TPSS predicts that NiIn4 [#229] (remark: doubtful) has an electronic DOS in a window of about ±0.2 eV centered on the Fermi energy of 0.545 states/eV per atom.
r2SCAN meta-GGA gives Cu2HgGeSe3Te [Cm] an electronic DOS in a window of about ±0.4 eV centered on the Fermi energy of 0.125 states/eV per atom.
rVV10 predicts that carbon dioxide [#60] (at 6 GPa) (remark: doubtful) has a direction-averaged hole mass mh (harmonic mean) of 2.036 m0.
r2SCAN meta-GGA gives Sr3Cu2Fe2O5Se2 [#139] a mean atomic volume of 15.2 A^3/atom.
GGA-PBEsol predicts that Nb2CrSi6 [#21] has an electronic DOS in a window of about ±0.2 eV centered on the Fermi energy of 0.420 states/eV per atom.
HSE12s predicts that Pb3CdSe4 [I4/mmm] has an onset energy of strong light absorption (abs. coeff. 10/μm) of 1.851 eV, a R at 589 nm of 50.36 %, a n at 589 nm of 5.604, a n at 193 nm of 1.058 and an optical constant k at λ = 193 nm of 1.543.
r2SCAN meta-GGA predicts that Pb5S2SeTe2 [#107] (at 0.5 GPa) has an a-axis length of 4.407 Å, a unit-cell edge length c of 31.74 Å, a crystallographic density Dx of 7.728 g cm⁻³, an average nearest-neighbor distance of 2.936 Å, a d_min(Se–first shell) of 2.873 Å and a longest Se–X distance (X = first-shell neighbor) of 3.116 Å.
GGA-PBEsol gives Nb2FeCo2 [Immm] a magnetic moment of 0.37 μB per atom.
GGA-PBEsol gives Y4AuCd [#123] a crystallographic density Dx of 6.989 g cm⁻³, an average nearest-neighbor distance of 3.125 Å, an a-axis length of 3.597 Å, a unit-cell edge length c of 12.21 Å and a Cd-site bond length averaged over the 8 nearest neighbours of 3.192 Å.
HISS gives Nb4Mn4Ni4Zn3Ga [#215] a calculated E_gap of 0.00 eV.
SevenNet-l3i5 (machine-learned potential) gives Mo5Al2C3 [R-3m] a mean atomic volume of 13.0 A^3/atom.
r2SCAN meta-GGA predicts that Sc2PSe [#59] (+1.5% biaxial strain in the (001) plane, other dimensions held) has an electronic DOS in a window of about ±0.2 eV centered on the Fermi energy of 0.355 states/eV per atom, a strain energy of 6.304 meV per atom and a mean in-plane normal stress in the tension-positive convention of 3.262 GPa.
GFN1-xTB (tight binding) gives ordered Zr0.75Ti0.25Se2 [#44] an E − E(Cmmm ordering) of -3.711 meV per atom.
GGA-PBEsol gives In3AlP2Sb2 [#115] a mean atomic volume of 28.0 A^3/atom.
DFT-LDA predicts that InBi2Se4 [R-3m] has a mean atomic volume of 26.1 A^3/atom.
MS-PBEl gives Ga4Al4AsPSb6 [#8] (at 1.5 GPa) a calculated E_gap of 0.00 eV.